crystal; symmetry; case; method; remark; result
GaAlAsSb; No. 26; -; HSE06; -; calculated direct band gap 0.858 eV
Pb2TiSnO6; No. 225; -; r2SCAN; -; formation energy per atom -2.04 eV per atom
Cr8Co; No. 139; +3% (001) biaxial strain; MACE-MPA-0 (machine-learned potential); -; "strain-induced change in total energy 25.19 meV per atom; ⟨σ∥⟩ (tension positive) 11.24 GPa"
Ni5GaP; P4/mmm; -0.8% biaxial strain in the (100) plane; HSE06; -; mean atomic volume 11.1 Å³/atom
B5P2AsSb2; No. 160; R3m ordering, 0% unlike pairs; r2SCAN; -; mean atomic volume 14.6 Å³/atom
MgAl2SiO6; R-3; -; PBEsol; without LO-TO splitting; highest phonon wavenumber at q = 0 (without LO–TO splitting) 788 cm-1
Cd3Be2Se5; No. 44; -; r2SCAN; -; elastic-constant Debye temperature TD 251.5 K
Co3Ni; No. 59; -; EAM (force field); -; "Hill shear modulus 68.70 GPa; polycrystalline Young's modulus (Hill) 183.0 GPa; VRH Poisson's ratio 0.332; longitudinal sound speed in the polycrystalline material 5.567 km/s; transverse acoustic velocity vT in polycrystalline form 2.792 km/s; elastic-constant Debye temperature TD 418.0 K"